DFT results

PBEsol+DMFT gives the (100) surface of CoPt3 (space group I4/mmm) (3.8 Å film) a highest long-lived on-site d-electron moment in the paramagnetic (PM) phase of 1.922 μB and an instantaneous d-shell moment (maximum over sites) of 2.017 μB.
r²SCAN gives V substituting for Si in hexagonal WSi2 (space group P6222) (1 in 18) a total magnetization of the cell of 1.099 μB and a maximum spin magnetic moment on a single atom of 1.309 μB.
GGA-PBEsol gives a (10-10)-oriented trigonal Sc<sub>2</sub>Au<sub>3</sub>In surface (space group P-3m1) (4.1 Å slab) a surface energy per unit area of 1.3 J m⁻².
HSE12s predicts that Mg<sub>Ca</sub> (16-fold site) in monoclinic Ca<sub>3</sub>Pt<sub>2</sub>Ga<sub>9</sub> (space group C2/m) (1/6 substitution) has an average DOS within approximately ±0.4 eV of the Fermi level of 0.257 states/eV per atom.
WC predicts that the (001) surface of TaNb2Si6 (space group C222) (6.6 Å film) has a work function φ of 4.0 eV.
r²SCAN+SOC gives Al<sub>Ga</sub><sup>0</sup> (site 4 of 4) in monoclinic Ga<sub>2</sub>Al<sub>2</sub>N<sub>3</sub>As (space group Cm) (cell size N<sub>atoms</sub> = 32) an average DOS within approximately ±0.4 eV of the Fermi level of 0.040 states/eV per atom.
r²SCAN gives a (110)-oriented monoclinic Au<sub>7</sub>Ag<sub>2</sub>In<sub>2</sub> surface (space group C2/m) (12.4 Å slab) a ⟨d<sub>NN</sub>⟩ of 2.749 Å, a geometric slab thickness excluding atomic radii of 11.13 Å and a minimum distance between any two atoms of 2.668 Å.
HSE gives Pd substituting for Sn in NiAs-type SnCu (space group P63/mmc) (12.5% Pd) an average DOS within approximately ±0.4 eV of the Fermi level of 0.298 states/eV per atom.
PET-OMAD-S (machine-learned potential) predicts that Rh<sub>Pd</sub> in delafossite PdCoO<sub>2</sub> (1/7 substitution) has a substitution energy of 0.3 eV.
PET-OMat-S (machine-learned potential) gives V<sub>Ni</sub><sup>0</sup> (site 2 of 4) in tetragonal Ti<sub>2</sub>Ni<sub>9</sub>Sb (space group P4/mmm) (48 atoms per supercell, pure elements as reference) a ΔE<sub>f</sub> of 2.0 eV.
EAM (force field) gives rhombohedral Co<sub>2</sub>Cu<sub>3</sub>Al<sub>2</sub> (space group R3m) (remark: without LO-TO splitting) an ω<sub>max</sub>(Γ) of 289 cm-1.
WC gives a (100)-oriented tetragonal LaRhGa surface (space group P4/nmm) (10.7 Å slab) (remark: doubtful: it includes the strain energy of another functional's geometry) a surface energy per unit area of 1.2 J m⁻².